First-principles data

InGa2AlO6 (space group Cm, no. 8) was studied in r²SCAN+rVV10, where its mass density equals 5.72 g/cm^3, its signed distance to the hull of all other phases (positive above) equals 52 meV/atom and its atomisation energy per atom equals 5.30 eV/atom.

Within r²SCAN, the (11-21) surface of SmRhIn (space group P-62m) is found to have a r2SCAN-calculated hydrogen adsorption energy ΔE_H of -0.524 eV, an adsorption energy of CO calculated with the r²SCAN functional of -1.84 eV and an atomic hydrogen adsorption energy minus CO adsorption energy from the r²SCAN meta-GGA of 1.32 eV.

P_{S} in Ag2CdSiSe3S (space group Cm, no. 8) was studied in r²SCAN+rVV10, against HSE06's band edges, where its defect acceptor level above the valence band edge equals 0.81 eV, its distance of the deepest charge transition level from the closer band edge equals 0.70 eV, its defect-related photoluminescence (PL) peak energy equals 0.60 eV and its classical capture barrier equals 0.42 eV.

Within r²SCAN, HfIrSn (space group P-62m, no. 189) is found to have an average volume per atom of 19.0 Å³ per atom.

Within r²SCANh, PrY17Ir6O36 (space group P1, no. 1) (remark: 4f moments left out) is found to have a magnetic moment of 0.00 μB/atom.

In experiments on HgTe (F-43m), the density is 8.079 g/cm³ (single crystal, 290 K) and the cohesive energy is 71.7 kcal/mol. cubic HgTe (space group F-43m, no. 216) was studied in r²SCAN, where its mass density equals 7.69 g/cm^3, its signed distance to the hull of all other phases (positive above) equals -197 meV/atom, its atomisation energy per atom equals 1.56 eV/atom and its density of states at the Fermi level equals 0.01 per eV per atom.

K2Te2 (space group P6_3/mmc, no. 194) was studied in r²SCAN, where its mass density equals 3.29 g/cm^3, its signed distance to the hull of all other phases (positive above) equals -15 meV/atom and its atomisation energy per atom equals 2.58 eV/atom.

The (112) surface of Y3CdN (space group Imma) was studied in r²SCAN, where its E_surf equals 1.44 J m-2.

When CuCr2O4 (I41/amd) is measured, the saturation moment per atom is 0.071 μB (tetragonal spinel (c/a < 1), approximate). Within r²SCAN, tetragonal spinel CuCr2O4 is found to have a magnetic moment of 0.00 μB/atom.

Within r²SCAN, Sn3Ge (space group P-4m2, no. 115) is found to have a {001} Wulff area fraction of 4 %.

Within r²SCAN, BaFe2Al9 (space group P6/mmm, no. 191) is found to have a highest magnetic moment on any atom of 1.19 μ_B, a Js of 0.00 T, an unsigned degree of spin polarisation at EF of 0.00 % and an energy of the lowest non-ferromagnetic order relative to the ferromagnetic state of -29 meV per magnetic atom.

The (001) surface plane of Na2CuTaSe4 (space group C2/c, no. 15) was studied in r²SCAN, where its ionisation energy equals 5.02 eV.